Computed values

formula	symmetry	system	method	remark	defect formation energy [eV]
trigonal ScHf₃Zn₈	P3m1, No. 156	neutral missing Zn atom (site 2 of 4), 36-atom cell, from the pure elements	hybrid DFT (HSE06)	doubtful: it includes the strain energy of another functional's geometry	1.97
Ag3SiTe4	Pmn21	neutral Ag vacancy (site 1 of 2), 32-atom cell, from the pure elements	PET-OMat-S (machine-learned potential)	-	0.77
orthorhombic CrRu₃	Imm2, No. 44	neutral Ru-on-Cr antisite, 36-atom cell, Cr-rich	r2SCAN+rVV10	-	-0.55
cubic YPd₃Se₄	Pm3̄n, No. 223	neutral interstitial H atom, 32-atom cell, from the pure elements	PET-OMAD-S (machine-learned potential)	-	1.30
monoclinic Au₄Cu	C2/m, No. 12	neutral interstitial H atom, 30-atom cell, Au-rich	OFR2	doubtful: it includes the strain energy of another functional's geometry	0.68
trigonal TiIrSi	P31m, No. 157	neutral missing Si atom (next to 6 Ir and 3 Ti), 27-atom cell, from the pure elements	rev-vdW-DF2	doubtful: it includes the strain energy of another functional's geometry	2.14
trigonal Ga₆As₅Sb	P3m1, No. 156	neutral missing Ga atom (site 6 of 6), 36-atom cell, from the pure elements	r2SCAN+D4	doubtful: it includes the strain energy of another functional's geometry	3.60
monoclinic Ca₆Au₅Cu	C2/m, No. 12	neutral Cu-on-Ca antisite (next to 6 Au and 2 Cu), 36-atom cell, from the pure elements	optB88-vdW	doubtful: it includes the strain energy of another functional's geometry	1.65
orthorhombic CsAlCl₄	Pnma, No. 62	neutral missing Cl atom (site 1 of 3), 24-atom cell, from the pure elements	DFT-PBEsol	-	3.86
hexagonal MgTi₅	P6̄m2, No. 187	neutral missing Ti atom (site 2 of 3), 24-atom cell, Ti-rich	DFT-PBEsol	-	2.34
orthorhombic Pt₂Cu₃Zn₃	Pmmm, No. 47	neutral missing Cu atom (next to 2 Cu, 4 Pt and 6 Zn), 32-atom cell, from the pure elements	DFT (r2SCAN)	-	0.86
orthorhombic InGa₇P₂As₆	Cmm2, No. 35	neutral As-on-Ga antisite (site 1 of 5), 32-atom cell, from the pure elements	PET-OMAD-S (machine-learned potential)	-	1.84
monoclinic TaNb₃As₂P₂	C2, No. 5	neutral missing As atom (site 2 of 2), 32-atom cell, from the pure elements	mBEEF	doubtful: it includes the strain energy of another functional's geometry	4.15
tetragonal MnAgZn	P4/nmm, No. 129	neutral missing Zn atom, 24-atom cell, from the pure elements	DFT (r2SCAN)	doubtful: the cells may be in different spin or electronic states, so their differences needn't come from the stated change	-2.45
Sn3Ge2Si3	P3m1	neutral Ge vacancy (next to 4 Si), 32-atom cell, from the pure elements	r2SCAN+SOC	doubtful: it includes the strain energy of another functional's geometry	1.72
trigonal TaTi₅C₄Si₂	P3̄m1, No. 164	neutral missing Si atom, 48-atom cell, from the pure elements	optB88-vdW	doubtful: it includes the strain energy of another functional's geometry	2.00